Calculated properties

a-Ga-Zn-O (cation ratio Ga:Zn = 1:2), O atom (bonded to 1 Ga and 2 Zn; 3.36 Å from the defect) at an O vacancy (charge +2; the missing O was bonded to 1 Ga and 3 Zn; nearest metals Ga at 2.1 Å, Zn at 2.3 Å, Zn at 2.4 Å, Zn at 2.5 Å and Zn at 3.2 Å) / LAK on r2SCAN geometries (remark: such values missed their lab check; a learned potential made the glass) / NQCC C_Q for ¹⁷O: 4.35 MHz
HfO2/SiO2 on Si(001), Si atom (bonded to 4 O at 1.61 to 1.62 Å; 2.6 Å from the defect's centre; 2.7 Å into the amorphous SiO2 from the Si/SiO2 interface at the channel's lower face) at an O vacancy (charge 0; 2.5 Å into the amorphous SiO2 from the Si/SiO2 interface at the channel's lower face) in a stack / HSE06 ΔSCF (remark: atoms' shifts narrowly missed their lab check; one small model of the interface; atoms move off their sites; the frozen core made Si's shifts 12% too large in test molecules) / Si 2p chemical shift relative to the same atom in the absence of the defect: -0.38 eV
the reaction Zr(CH3C(CH2)CH3)I3* → ZrI3* + CH3C(CH2)CH3* on Al-terminated D023-ZrAl3(110) / RPBE//rev-vdW-DF2 (remark: this method puts whole depositions too far uphill) / reaction energy relative to isolated adsorbed species, without coadsorbate interactions: -0.10 eV
Mg_2 on hydroxylated monoclinic HfO2(-111), terminal OH density 2.3 nm⁻², bridging OH density 2.3 nm⁻², lowest-energy 2D structure, lying flat / r2SCAN+rVV10 (remark: may include a change of the surface itself) / minimum Mg-Mg interatomic distance in the cluster: 2.85 Å / nearest-neighbor distance to a surface O atom: 1.97 Å / net spin magnetization of the cluster by Hirshfeld partitioning: 0.2 Bohr magnetons / E_adh, frozen free-cluster reference (positive = bound): 2.49 eV
polar orthorhombic HfO2 (space group Pca2_1) with 6.25% of the cations replaced by Sr and 6.25% by W, cell and ions relaxed to zero stress, single Hf28Sr2W2O64 SQS cell / DFT (LDA) (remark: not checked against measurements) / tr(ε∞)/3: 5.29
HF + H3PO4 attack on the Si-O bond of the borosilicate glass cluster Si(OH)3-OB(OH)2, aqueous phase, associative reaction path, 1 M etchant as a preformed complex, 3 added explicit waters / r2SCAN-D4/SMD//B3LYP-D4 (remark: this method missed its lab check; in ωB97M-V/SMD it lies below a neighboring minimum, so is no barrier from that side) / free energy of the third activated complex (H transfer) relative to the sum of the individual reactant free energies at 25 °C: 2.4 kJ/mol / Gibbs free energy change at 25 °C on going from the separated reactants to transition state 4 (breaking of the Si-O bond): 13.1 kJ/mol
zinc-blende gallium monoarsenide in F-43m, pair made of Sn incorporated on the Ga sublattice and H at an interstitial site, charge +1, spin 1/2, about C3v symmetry, nucleus: As with 1 H at 1.56 Å, 3 Ga at 2.48 Å and 1 Sn at 2.95 Å, 2.95 Å from the atom with the most spin / PBEsol on HSE06 geometries (remark: this charge is never the stable one; the isotropic part lacks core polarization; in a test radical the isotropic part was over 25% off the all-electron value) / ⁷⁵As isotropic hfcc: 346 MHz / ⁷⁵As anisotropic hyperfine constant b (A∥ = a + 2b): -6.18 MHz
(2×1) Si(100) with F on every dimer atom, one each, etch step (*Si)SiF3 + Cl(g) → *Si• + SiClF3(g) (Cl• breaking the last Si-Si back bond; once the site has reacted with 2 F2), 1.18 nm² supercell / HSE06-D3(BJ)//r2SCAN+rVV10 with a ωB97M-V cluster correction (remark: not checked against measurements; its electronic state is in doubt; without the halogen atom's spin-orbit coupling) / reaction energy from the separated reactants to the adsorbed products, before desorption: -2.80 eV
near-interfacial O vacancy in the am-Al2O3/ZnO(11-20) heterostructure, site in the amorphous Al2O3 film, 4.2 Å off interface 2, CN = 3 (Al) / DFT (r2SCAN) (remark: one site in one model; one charge is only metastable; not converged with the cell's size; a lower structure may be missing; the same calculation in HSE06 missed its lab check) / +2/+1 trap level above the ZnO valence band edge: 4.16 eV / +2/0 trap level above the ZnO valence band edge: 2.97 eV
bare 4H-SiC(11-20), surface C atom (bonded to 3 Si, and to C of the adsorbate; 0.1 Å above the adsorbate-free surface's top heavy atom) beside intact adsorbed aniline, surface coverage 0.93 nm⁻² / PBEsol ΔSCF on r2SCAN+rVV10 geometries / C 1s binding energy (referenced to the vacuum level of the adsorbate-free surface, calibrated to one measured line): 289.46 eV / ΔBE(C 1s) vs. the substrate peak: 1.36 eV
ordered Mg0.5Zn0.5O in Pmc2_1, Al incorporated on the Zn sublattice, chemically ordered alloy, growth conditions giving the lowest formation energy, Δμ(Al) = -3.57 eV, Δμ(Zn) = 0 eV with respect to elemental Al and Zn / r2SCAN with HSE06 band edges (remark: the host itself is unstable; the chemical potentials are unsure; not checked against measurements) / formation energy E_f of the defect with charge +1 for a Fermi level at the top of the valence band: -2.85 eV / defect formation energy at mid-gap: -0.91 eV
bixbyite diindium trioxide in Ia-3, pair made of Mg incorporated on the In sublattice and Mg incorporated on the In sublattice, charge -1, spin 1/2, on the In site with 6 O at a mean 2.18 Å and the In site with 6 O at a mean 2.19 Å, about C1 symmetry, nucleus: O with 1 Mg at 2.10 Å and 3 In at 2.17 to 2.24 Å, 2.62 Å from the atom with the most spin / r2SCAN on HSE06 geometries (remark: this charge is never the stable one) / ¹⁷O quadrupole coupling constant: 1.63 MHz / spin density integrated over the atom's Voronoi cell: 0.126 electrons
hydrogen-terminated germanium (111) with one hydrogen atom on each outermost germanium atom, Hf atom (in C6H18HfN3; bonded to 3 N, and to Ge of the surface) of the adsorbed product of the step Ge-H* + Hf(NMe2)4 → Ge-Hf(NMe2)3* + HNMe2, surface coverage 0.80 nm⁻² / r2SCAN ΔSCF on r2SCAN+rVV10 geometries (remark: not checked against measurements; the product may have lower forms; less sure, as electrons probably drifted into a level that the hole pulls down; less sure for a transition metal in a compound) / Hf 4f7/2 chemical shift ΔEB relative to Hf with 4 N nearest neighbours in Hf(NMe2)4 vapour: 0.02 eV / ΔBE_FS of Hf 4f7/2 relative to Hf bonded to 4 N in gaseous Hf(NMe2)4: -1.46 eV
rearranged form of amorphous SiO2 with OH, then modified (added HCl: 1.4 per nm²), recoil ejection of H2O from the surface, kick along the outward normal to the group H2O as a whole, which has no covalent bonds to the surface and whose O lies 2.30 Å below the highest atom, 1.45 nm² cell at 0 K, one trajectory after a recoil of 1.096 eV / r2SCAN molecular dynamics (remark: may be off, as the trajectory didn't conserve energy well; a learned potential made the glass) / max. displacement in the slab as the H2O group gets clear: 1.03 Å
the reaction RhCl(CO)2* → RhCl(CO)* + CO* on Al/Rh-terminated RhAl(110) precovered with 5.9 Cl per nm², 1.01 nm² cell / rev-vdW-DF2 (remark: this method missed its lab check on clean surfaces' barriers; an adsorbed state may be short-lived) / Ea from the adsorbed reactant: 0.69 eV
reaction Ru(PhEt)(chd)* + O* → Ru(cyclo[CH2CHCHCHCHCH])(PhEt)* + OH* on Ru(10-11), PhEt: ethylbenzene, chd: 1,3-cyclohexadiene / harmonic transition-state theory on RPBE//rev-vdW-DF2 (remark: an adsorbate's ring lies on the surface, and has nearly left its metal; a lower path, on which other bonds change too, may exist) / log10 of the backward rate constant in site⁻¹ s⁻¹ at 300 °C and unit coverages: -19.2
Fe at the Mo/SiO2 coincidence phase boundary, (110) plane of Mo against the O-terminated (0001) plane of α-quartz SiO2, ground-state solute site, one solute per 1.19 nm² of interface, lattice-matched at 17:6 surface cells with a 4.7° twist, SiO2 strained by -0.9% and -4.3% / DFT (r2SCAN) (remark: an idealized interface, with no sites tried inside the SiO2; the partner has distorted) / nearest O neighbour distance from the Fe solute: 2.02 Å / nearest Mo neighbour distance from the Fe solute: 2.54 Å / Bader charge on the Fe solute atom: 0.23 e / m_Hirshfeld of the Fe solute: 2.83 Bohr magnetons / volume of the Voronoi polyhedron around the Fe solute: 14.6 Å^3
cubic diamond (carbon), pair made of substitutional Mg and a monovacancy, spin magnetic moments of 3 and 2 μB in charge states -1 and -2, respectively / DFT (r2SCAN) (remark: the spin is unsure; this method missed its lab check) / (−/2−) defect level above the top of the valence band: 2.51 eV / (−/2−) defect level below the bottom of the conduction band: 1.84 eV
BN in F-43m, B on N's site, charge +4, C3v symmetry / RPBE at r2SCAN's lattice / interatomic distance d_B–N from the defect B, averaged over 3 adjacent N atoms: 1.589 Å
the reaction Cu(hfac)(vtms)* → Cu(vtms)* + hfac* on Al/Cu-terminated η2-CuAl(001) (axes b < c < a), hfac: hexafluoroacetylacetonate, vtms: vinyltrimethylsilane, SiC5H12 / harmonic transition-state theory on optB88-vdW//rev-vdW-DF2 (remark: the same calculation in rev-vdW-DF2 missed its lab check on barriers; it probably has a faster way to split) / log10 k_fwd (s⁻¹) at 200 °C: 9.8 / log10 k_fwd (s⁻¹) at 300 °C: 10.3 / log10 k_fwd (s⁻¹) at 400 °C: 10.6 / log10 of the backward rate constant in site⁻¹ s⁻¹ at 300 °C and unit coverages: 7.4 / log10 of the reaction probability per incident gas molecule at 300 °C: 0.0
oxidation of the Ge-Ge bond of cluster-model SiGe, Ge(GeH3)(SiH3)(OH)-GeH3, by peracetic acid (PAA) in water, concerted oxidation with 3 additional explicit waters, etchant concentration 1 mol L⁻¹ / r2SCAN-D4/SMD//B3LYP-D4 (remark: this method missed its lab check) / Gibbs free energy of activation from the separated reactants, 2 × Ge–O formed, Ge–Ge and O–O broken, H transferred, T = 25 °C: 79.4 kJ/mol
a-In-Ga-O (cation ratio In:Ga = 1:2), O atom (bonded to 1 In and 2 Ga; 3.87 Å from the defect) at interstitial H (charge -1; as a hydroxyl; nearest metals Ga at 2.5 Å, Ga at 2.6 Å, In at 2.8 Å, In at 3.0 Å and In at 3.1 Å) / HSE06 on r2SCAN geometries (remark: such values missed their lab check; a learned potential made the glass; metals trap two of the electrons, and in HSE06 such forms are almost never as stable as charge +1; includes a lasting rearrangement of the glass) / NQCC C_Q for ¹⁷O: 6.53 MHz
gas-phase silylation Ni(dmap)2 + SiH2Cl2 → Ni(SiHCl2)(dmap) + Hdmap, Hdmap: 1-dimethylamino-2-propanol, dmap: 1-dimethylamino-2-propoxide / ωB97X-D3(BJ) / distance between the newly bonded H and O atoms in the second product: 0.97 Å / Mayer's bond order for the new hydrogen-oxygen bond in the second-listed product: 0.96
aqueous reaction H2O + Si(OH)3(Si(OH)3) → SiH(OH)3 + Si(OH)4, undissociated species, c = 1 mol/L, pure H2O as implicit solvent only / ωB97M-V/C-PCM//B3LYP-D4 (remark: checked against only a few measurements) / ΔG at 25 °C: -147.3 kJ/mol